Computed values

r²SCAN gives Co on Si's site in 4H-SiC [P63mc] (4H polytype, hexagonal (h) Si site, charge +1) a shortest Co–C distance around Co (×3) of 1.88 Å, a Co–C bond-stretching force constant (3 nearest C neighbours) of 8.9 eV/Å², a distance between Co and its 4th closest C neighbour of 1.90 Å and a bond-stretching force constant k between Co and its 4th closest C atom of 8.6 eV/Å².